{"formula": "LiRhS2", "sg": "R-3m", "xc": "PBEsol", "remark": "doubtful", "me* [mₑ]": 0.73}